HSE06 gives wurtzite AlN with Cr on 41.7% of the cation sites (stress-free, one quasi-random Al28Cr20N48 cell, single domain) (remark: not checked against measurements; an electronic state is unsure) a piezoelectric stress coefficient e33 of 3.83 C/m², a piezoelectric stress coefficient e31 of -0.75 C/m², a piezoelectric stress coefficient e15 of 0.00 C/m² and an effective thin-film piezoelectric coefficient e31,f of -5.78 C/m². r2SCAN gives wurtzite Al0.67Sc0.33N with Ga on 33.3% of the cation sites (stress-free, one quasi-random Sc16Al16Ga16N48 cell, single domain) (remark: not checked against measurements) a piezoelectric stress coefficient e33 of 1.98 C/m², a piezoelectric stress coefficient e31 of -0.61 C/m², a piezoelectric stress coefficient e15 of -0.24 C/m² and an effective thin-film piezoelectric coefficient e31,f of -1.71 C/m². r2SCAN predicts that ZrO2 (polar orthorhombic, No. 29) doped with Gd and Ta on 3.12% and 3.12% of the cation sites respectively (mechanically free, single Zr30GdTaO64 SQS, monodomain, long axis as 1, polarization as 3, sign of P taken from the fluorite reference) (remark: not checked against measurements) has a piezoelectric stress coefficient e33 of -1.56 C/m², a piezoelectric stress coefficient e31 of -2.11 C/m², a piezoelectric stress coefficient e32 of -1.92 C/m², a piezoelectric stress coefficient e15 of -0.32 C/m² and a piezoelectric stress coefficient e24 of 0.76 C/m². r2SCAN predicts that polar o-ZrO2 with 6.25% of the cations replaced by Sr, placed by filling adjacent cation planes normal to its b axis in turn, and 3.12% of the O sites vacant for compensation (0 GPa, relaxed Zr30Sr2O62 supercell, single domain, 1-axis on the long axis, 3-axis on the polarization vector as defined from cubic fluorite) (remark: not checked against measurements) has a piezoelectric stress coefficient e33 of -1.15 C/m², a piezoelectric stress coefficient e31 of -1.75 C/m², a piezoelectric stress coefficient e32 of -1.66 C/m², a piezoelectric stress coefficient e15 of -0.57 C/m² and a piezoelectric stress coefficient e24 of 0.49 C/m². PBEsol gives Hf0.5Zr0.5O2 (polar orthorhombic, No. 29) doped with Ge and Ti on 6.25% and 6.25% of the cation sites respectively (mechanically free, single Hf14Zr14Ge2Ti2O64 SQS, monodomain, long axis as 1, polarization as 3, sign of P taken from the fluorite reference) (remark: not checked against measurements; functionals disagree widely) a piezoelectric stress coefficient e33 of -1.98 C/m². LDA gives polar orthorhombic (Pca21) ZrO2 (stress-free, single domain, axis 1 the long one and 3 along the polarization as counted from fluorite) (remark: not checked against measurements) a piezoelectric stress coefficient e33 of -1.78 C/m², a piezoelectric stress coefficient e31 of -1.21 C/m², a piezoelectric stress coefficient e32 of -1.72 C/m², a piezoelectric stress coefficient e15 of -0.19 C/m² and a piezoelectric stress coefficient e24 of 0.77 C/m². PBEsol gives wurtzite-type AlN with lithium substituted on 12.5% and phosphorus on 12.5% of the cation sites (σ = 0, monodomain, single SQS configuration, Al36Li6P6N48) (remark: not checked against measurements) a piezoelectric stress coefficient e33 of 1.71 C/m², a piezoelectric stress coefficient e31 of -0.66 C/m², a piezoelectric stress coefficient e15 of -0.39 C/m² and an effective thin-film piezoelectric coefficient e31,f of -1.37 C/m². PBEsol gives Hf0.5Zr0.5O2:Y (Pca2₁, 6.25% cation-site substitution, 1.56% of O sites vacant for charge balance) ((001) film, 0% biaxial strain, Hf15Zr15Y2O63 SQS cell, single domain, axis 1 = long axis, axis 3 ∥ P (fluorite reference)) (remark: not checked against measurements) a piezoelectric stress coefficient e33 of -1.32 C/m², a piezoelectric stress coefficient e31 of -1.22 C/m², a piezoelectric stress coefficient e32 of -1.47 C/m², a piezoelectric stress coefficient e15 of -0.19 C/m² and a piezoelectric stress coefficient e24 of 0.69 C/m². r2SCAN+rVV10 gives La,Ga-codoped polar orthorhombic (Pca2_1) ZrO2 with La on 6.25% and Ga on 6.25% of the cation sites and compensating vacancies on 3.12% of the O sites (mechanically free, single Zr28La2Ga2O62 SQS, monodomain, long axis as 1, polarization as 3, sign of P taken from the fluorite reference) (remark: not checked against measurements; the polar phase is strongly distorted) a piezoelectric stress coefficient e33 of -0.93 C/m², a piezoelectric stress coefficient e31 of 1.24 C/m², a piezoelectric stress coefficient e32 of -2.90 C/m², a piezoelectric stress coefficient e15 of 0.00 C/m² and a piezoelectric stress coefficient e24 of 0.92 C/m². r2SCAN+rVV10 gives wurtzite-type GaN with zinc substituted on 4.17% and hafnium on 4.17% of the cation sites (σ = 0, monodomain, single SQS configuration, Ga44Zn2Hf2N48) (remark: not checked against measurements) a piezoelectric stress coefficient e33 of 0.89 C/m², a piezoelectric stress coefficient e31 of -0.45 C/m², a piezoelectric stress coefficient e15 of -0.30 C/m² and an effective thin-film piezoelectric coefficient e31,f of -0.70 C/m². PBEsol predicts that HfO2:Pb (Pca2₁, 3.12% cation-site substitution, 1.56% of O sites vacant for charge balance) (mechanically free, single Hf31PbO63 SQS, monodomain, long axis as 1, polarization as 3, sign of P taken from the fluorite reference) (remark: not checked against measurements) has a piezoelectric stress coefficient e33 of -1.28 C/m², a piezoelectric stress coefficient e31 of -1.56 C/m², a piezoelectric stress coefficient e32 of -1.51 C/m², a piezoelectric stress coefficient e15 of -0.23 C/m² and a piezoelectric stress coefficient e24 of 0.65 C/m². LDA predicts that ZnO (wurtzite), Mg content 8.33% of cation sites (σ = 0, monodomain, single SQS configuration, Zn44Mg4O48) (remark: not checked against measurements) has a piezoelectric stress coefficient e33 of 1.34 C/m², a piezoelectric stress coefficient e31 of -0.68 C/m², a piezoelectric stress coefficient e15 of -0.52 C/m² and an effective thin-film piezoelectric coefficient e31,f of -1.39 C/m². PBEsol gives wurtzite-type AlN with strontium substituted on 4.17% and hafnium on 4.17% of the cation sites (σ = 0, monodomain, single SQS configuration, Al44Sr2Hf2N48) (remark: not checked against measurements) a piezoelectric stress coefficient e33 of 1.77 C/m², a piezoelectric stress coefficient e31 of -0.62 C/m², a piezoelectric stress coefficient e15 of -0.37 C/m² and an effective thin-film piezoelectric coefficient e31,f of -1.28 C/m². r2SCAN predicts that wurtzite GaN with Zn on 4.17% of the cation sites and Si on 4.17% of the cation sites (stress-free, one quasi-random Ga44Zn2Si2N48 cell, single domain) (remark: not checked against measurements) has a piezoelectric stress coefficient e33 of 0.72 C/m², a piezoelectric stress coefficient e31 of -0.41 C/m², a piezoelectric stress coefficient e15 of -0.28 C/m² and an effective thin-film piezoelectric coefficient e31,f of -0.58 C/m². LDA gives GaN (wurtzite), B content 12.5% of cation sites (σ = 0, monodomain, single SQS configuration, Ga42B6N48) (remark: not checked against measurements; functionals disagree widely) a piezoelectric stress coefficient e33 of 0.54 C/m². PBEsol predicts that wurtzite-type AlN with magnesium substituted on 8.33% and hafnium on 8.33% of the cation sites ((0001) film, equibiaxial strain +3%, one SQS realization (Al40Mg4Hf4N48), single polarization domain) (remark: not checked against measurements) has a piezoelectric stress coefficient e33 of 2.95 C/m², a piezoelectric stress coefficient e31 of -0.59 C/m², a piezoelectric stress coefficient e15 of -0.13 C/m² and an effective thin-film piezoelectric coefficient e31,f of -2.38 C/m². PBEsol predicts that polar orthorhombic (Pca21) HfO2 with In on 6.25% of the cation sites and compensating vacancies on 1.56% of the O sites ((001) film at -2% biaxial strain, one quasi-random Hf30In2O63 cell, single domain, axis 1 the long one and 3 along the polarization as counted from fluorite) (remark: not checked against measurements) has a piezoelectric stress coefficient e33 of -0.61 C/m², a piezoelectric stress coefficient e31 of -0.78 C/m², a piezoelectric stress coefficient e32 of -1.23 C/m², a piezoelectric stress coefficient e15 of 0.04 C/m² and a piezoelectric stress coefficient e24 of 0.77 C/m². LDA gives wurtzite-type AlN with magnesium substituted on 25% and tantalum on 12.5% of the cation sites ((0001) film, equibiaxial strain +3%, one SQS realization (Al30Mg12Ta6N48), single polarization domain) (remark: not checked against measurements; functionals disagree widely) a piezoelectric stress coefficient e33 of 4.10 C/m². LDA predicts that wurtzite AlN with Zn on 16.7% of the cation sites and Ta on 8.33% of the cation sites (stress-free, one quasi-random Al36Zn8Ta4N48 cell, single domain) (remark: not checked against measurements) has a piezoelectric stress coefficient e33 of 1.71 C/m², a piezoelectric stress coefficient e31 of -0.57 C/m², a piezoelectric stress coefficient e15 of -0.31 C/m² and an effective thin-film piezoelectric coefficient e31,f of -1.22 C/m². HSE06 predicts that ZrO2 (polar orthorhombic, No. 29) doped with Lu and Ta on 6.25% and 6.25% of the cation sites respectively (mechanically free, single Zr28Lu2Ta2O64 SQS, monodomain, long axis as 1, polarization as 3, sign of P taken from the fluorite reference) (remark: not checked against measurements) has a piezoelectric stress coefficient e33 of -1.40 C/m², a piezoelectric stress coefficient e31 of -2.12 C/m², a piezoelectric stress coefficient e32 of -1.76 C/m², a piezoelectric stress coefficient e15 of -0.33 C/m² and a piezoelectric stress coefficient e24 of 0.66 C/m². HSE06 predicts that the wurtzite polymorph of AlN (stress-free, single domain) has a piezoelectric stress coefficient e33 of 1.53 C/m², a piezoelectric stress coefficient e31 of -0.61 C/m², a piezoelectric stress coefficient e15 of -0.32 C/m² and an effective thin-film piezoelectric coefficient e31,f of -1.04 C/m². r2SCAN predicts that polar orthorhombic (Pca21) HfO2 with Ce on 3.12% of the cation sites (stress-free, one quasi-random Hf31CeO64 cell, single domain, axis 1 the long one and 3 along the polarization as counted from fluorite) (remark: not checked against measurements) has a piezoelectric stress coefficient e33 of -1.32 C/m², a piezoelectric stress coefficient e31 of -1.81 C/m², a piezoelectric stress coefficient e32 of -1.46 C/m², a piezoelectric stress coefficient e15 of -0.27 C/m² and a piezoelectric stress coefficient e24 of 0.63 C/m². r2SCAN+rVV10 gives wurtzite-type GaN with calcium substituted on 16.7% and silicon on 16.7% of the cation sites ((0001) film, equibiaxial strain -2%, one SQS realization (Ga32Ca8Si8N48), single polarization domain) (remark: not checked against measurements; functionals disagree widely) a piezoelectric stress coefficient e33 of 0.38 C/m². r2SCAN+rVV10 predicts that La,Ce-codoped polar orthorhombic (Pca2_1) ZrO2 with La on 6.25% and Ce on 3.12% of the cation sites and compensating vacancies on 1.56% of the O sites (mechanically free, single Zr29La2CeO63 SQS, monodomain, long axis as 1, polarization as 3, sign of P taken from the fluorite reference) (remark: not checked against measurements) has a piezoelectric stress coefficient e33 of -1.68 C/m², a piezoelectric stress coefficient e31 of -1.24 C/m², a piezoelectric stress coefficient e32 of -1.76 C/m², a piezoelectric stress coefficient e15 of -0.20 C/m² and a piezoelectric stress coefficient e24 of 0.73 C/m². r2SCAN+rVV10 gives Hf0.5Zr0.5O2:Lu (Pca2₁, 6.25% cation-site substitution, 1.56% of O sites vacant for charge balance) ((001) film, +2% biaxial strain, Hf15Zr15Lu2O63 SQS cell, single domain, axis 1 = long axis, axis 3 ∥ P (fluorite reference)) (remark: not checked against measurements) a piezoelectric stress coefficient e33 of -1.92 C/m², a piezoelectric stress coefficient e31 of -2.53 C/m², a piezoelectric stress coefficient e32 of -1.78 C/m², a piezoelectric stress coefficient e15 of -0.47 C/m² and a piezoelectric stress coefficient e24 of 0.48 C/m². PBEsol gives wurtzite-type GaN with zinc substituted on 33.3% and niobium on 16.7% of the cation sites (σ = 0, monodomain, single SQS configuration, Ga24Zn16Nb8N48) (remark: not checked against measurements) a piezoelectric stress coefficient e33 of 1.48 C/m², a piezoelectric stress coefficient e31 of -0.44 C/m², a piezoelectric stress coefficient e15 of -0.16 C/m² and an effective thin-film piezoelectric coefficient e31,f of -1.07 C/m². r2SCAN predicts that 12.5 cat% Y-doped polar orthorhombic HfO2 (Pca21) with charge-compensating vacancies on 3.12% of the oxygen sites and dopants sequentially filling neighboring cation layers perpendicular to the c axis (0 GPa, relaxed Hf28Y4O62 supercell, single domain, 1-axis on the long axis, 3-axis on the polarization vector as defined from cubic fluorite) (remark: not checked against measurements; a more distorted form of the stress-free polar phase is lower) has a piezoelectric stress coefficient e33 of -1.00 C/m², a piezoelectric stress coefficient e31 of -1.28 C/m², a piezoelectric stress coefficient e32 of -1.06 C/m², a piezoelectric stress coefficient e15 of -0.09 C/m² and a piezoelectric stress coefficient e24 of 0.55 C/m². r2SCAN predicts that Al,Gd-codoped polar orthorhombic (Pca2_1) Hf0.5Zr0.5O2 with Al on 6.25% and Gd on 6.25% of the cation sites and compensating vacancies on 3.12% of the O sites (mechanically free, single Hf14Zr14Al2Gd2O62 SQS, monodomain, long axis as 1, polarization as 3, sign of P taken from the fluorite reference) (remark: not checked against measurements; functionals disagree widely) has a piezoelectric stress coefficient e33 of -1.89 C/m². PBEsol predicts that hafnium-doped wurtzite Zn0.67Mg0.33O (2.08% of the cation sites) with 2.08% compensating cation vacancies (σ = 0, monodomain, single SQS configuration, Zn30Mg16HfO48) (remark: not checked against measurements) has a piezoelectric stress coefficient e33 of 1.73 C/m², a piezoelectric stress coefficient e31 of -0.57 C/m², a piezoelectric stress coefficient e15 of -0.40 C/m² and an effective thin-film piezoelectric coefficient e31,f of -1.77 C/m². r2SCAN+rVV10 gives HfO2 (Pca2₁) doped with Ti at 6.25% of the cation sublattice ((001) film, -2% biaxial strain, Hf30Ti2O64 SQS cell, single domain, axis 1 = long axis, axis 3 ∥ P (fluorite reference)) (remark: not checked against measurements) a piezoelectric stress coefficient e33 of -0.76 C/m², a piezoelectric stress coefficient e31 of -1.10 C/m², a piezoelectric stress coefficient e32 of -1.62 C/m², a piezoelectric stress coefficient e15 of -0.10 C/m² and a piezoelectric stress coefficient e24 of 0.83 C/m². LDA gives HfO2 (Pca2₁) doped with Si at 6.25% of the cation sublattice ((111) film, +2% biaxial strain, Hf30Si2O64 SQS cell, single domain, axis 1 = long axis, axis 3 ∥ P (fluorite reference)) (remark: not checked against measurements) a piezoelectric stress coefficient e33 of -2.29 C/m², a piezoelectric stress coefficient e31 of -3.24 C/m², a piezoelectric stress coefficient e32 of -2.02 C/m², a piezoelectric stress coefficient e15 of -0.71 C/m² and a piezoelectric stress coefficient e24 of 0.88 C/m². LDA gives w-ZnO containing uncompensated V_O at 6.25% of the O sites (fully relaxed Zn48O45 supercell, single-domain) (remark: not checked against measurements) a piezoelectric stress coefficient e33 of 1.19 C/m², a piezoelectric stress coefficient e31 of -0.56 C/m², a piezoelectric stress coefficient e15 of -0.43 C/m² and an effective thin-film piezoelectric coefficient e31,f of -1.14 C/m².